| crystal | space group | theory | sizes of spin moments (with spin-orbit coupling, Re) [μB] |
|---|---|---|---|
| ReCdSr2O6 | C2/m | r2SCAN meta-GGA | 0.39 |